{"compound": "NbAsS", "space_group": "Immm", "method": "the learned potential PET-MAD, at its own relaxed structure and not DFT's", "equilibrium volume predicted by a machine-learned interatomic potential [Å³ per atom]": 17.64, "formation energy from a machine learning potential at its own optimized geometries [eV/atom]": -0.866, "MLIP energy above competing phases (MLIP-relaxed structures) [meV/atom]": 68}
{"compound": "Sr2Po5Te", "space_group": "P4/mmm", "method": "the learned potential PET-MAD, at its own relaxed structure and not DFT's", "equilibrium volume predicted by a machine-learned interatomic potential [Å³ per atom]": 38.42, "formation energy from a machine learning potential at its own optimized geometries [eV/atom]": -0.877}
{"compound": "Lu2IrAs2", "space_group": "P63/mmc", "method": "the learned potential PET-MAD, at its own relaxed structure and not DFT's", "equilibrium volume predicted by a machine-learned interatomic potential [Å³ per atom]": 19.93, "formation energy from a machine learning potential at its own optimized geometries [eV/atom]": -1.223, "MLIP energy above competing phases (MLIP-relaxed structures) [meV/atom]": 152}
{"compound": "HfMo6Ga", "space_group": "Pm-3", "method": "the learned potential PET-MAD, at its own relaxed structure and not DFT's", "equilibrium volume predicted by a machine-learned interatomic potential [Å³ per atom]": 16.07, "formation energy from a machine learning potential at its own optimized geometries [eV/atom]": 0.002, "MLIP energy above competing phases (MLIP-relaxed structures) [meV/atom]": 162}
{"compound": "CoAl2", "space_group": "Fm-3m", "method": "the learned potential PET-OMATPES, at its own relaxed structure and not DFT's", "equilibrium volume predicted by a machine-learned interatomic potential [Å³ per atom]": 14.75, "formation energy from a machine learning potential at its own optimized geometries [eV/atom]": -0.230, "MLIP energy above competing phases (MLIP-relaxed structures) [meV/atom]": 225}
{"compound": "Th2Pb", "space_group": "I4/mcm", "method": "the learned potential PET-MAD, at its own relaxed structure and not DFT's", "equilibrium volume predicted by a machine-learned interatomic potential [Å³ per atom]": 31.50, "formation energy from a machine learning potential at its own optimized geometries [eV/atom]": -0.408, "MLIP energy above competing phases (MLIP-relaxed structures) [meV/atom]": 15}
{"compound": "Ti2NbIn", "space_group": "P4/mmm", "method": "the learned potential PET-MAD, at its own relaxed structure and not DFT's", "equilibrium volume predicted by a machine-learned interatomic potential [Å³ per atom]": 18.21, "formation energy from a machine learning potential at its own optimized geometries [eV/atom]": -0.169, "MLIP energy above competing phases (MLIP-relaxed structures) [meV/atom]": 20}
{"compound": "Zr3CdN", "space_group": "Pm-3m", "method": "the learned potential PET-MAD, at its own relaxed structure and not DFT's", "equilibrium volume predicted by a machine-learned interatomic potential [Å³ per atom]": 18.18, "formation energy from a machine learning potential at its own optimized geometries [eV/atom]": -0.942, "MLIP energy above competing phases (MLIP-relaxed structures) [meV/atom]": -29}
{"compound": "Zr3HgN", "space_group": "Pm-3m", "method": "the learned potential PET-MAD, at its own relaxed structure and not DFT's", "equilibrium volume predicted by a machine-learned interatomic potential [Å³ per atom]": 18.11, "formation energy from a machine learning potential at its own optimized geometries [eV/atom]": -0.962, "MLIP energy above competing phases (MLIP-relaxed structures) [meV/atom]": 27}
{"compound": "GdOsH8", "space_group": "I4mm", "method": "the learned potential PET-OMATPES, at its own relaxed structure and not DFT's", "equilibrium volume predicted by a machine-learned interatomic potential [Å³ per atom]": 8.19, "formation energy from a machine learning potential at its own optimized geometries [eV/atom]": -0.276, "MLIP energy above competing phases (MLIP-relaxed structures) [meV/atom]": 57}
{"compound": "CdSb2Po2Br4", "space_group": "P3m1", "method": "the learned potential PET-MAD, at its own relaxed structure and not DFT's", "equilibrium volume predicted by a machine-learned interatomic potential [Å³ per atom]": 34.27, "formation energy from a machine learning potential at its own optimized geometries [eV/atom]": -0.560}
{"compound": "CsYSnSe4", "space_group": "Pm", "method": "the learned potential PET-MAD, at its own relaxed structure and not DFT's", "equilibrium volume predicted by a machine-learned interatomic potential [Å³ per atom]": 35.23, "formation energy from a machine learning potential at its own optimized geometries [eV/atom]": -1.333, "MLIP energy above competing phases (MLIP-relaxed structures) [meV/atom]": 37}
{"compound": "CsRbAu2", "space_group": "R-3m", "method": "the learned potential PET-MAD, at its own relaxed structure and not DFT's", "equilibrium volume predicted by a machine-learned interatomic potential [Å³ per atom]": 43.48, "formation energy from a machine learning potential at its own optimized geometries [eV/atom]": -0.246, "MLIP energy above competing phases (MLIP-relaxed structures) [meV/atom]": 89}
{"compound": "Tl2NiBr6", "space_group": "Fm-3m", "method": "the learned potential PET-OMATPES, at its own relaxed structure and not DFT's", "equilibrium volume predicted by a machine-learned interatomic potential [Å³ per atom]": 28.98, "formation energy from a machine learning potential at its own optimized geometries [eV/atom]": -0.675, "MLIP energy above competing phases (MLIP-relaxed structures) [meV/atom]": 63}
{"compound": "Th3InN", "space_group": "Pm-3m", "method": "the learned potential PET-MAD, at its own relaxed structure and not DFT's", "equilibrium volume predicted by a machine-learned interatomic potential [Å³ per atom]": 24.67, "formation energy from a machine learning potential at its own optimized geometries [eV/atom]": -0.954, "MLIP energy above competing phases (MLIP-relaxed structures) [meV/atom]": -10}
{"compound": "Th2BrF", "space_group": "R3m", "method": "the learned potential PET-MAD, at its own relaxed structure and not DFT's", "equilibrium volume predicted by a machine-learned interatomic potential [Å³ per atom]": 26.43, "formation energy from a machine learning potential at its own optimized geometries [eV/atom]": -1.797, "MLIP energy above competing phases (MLIP-relaxed structures) [meV/atom]": 251}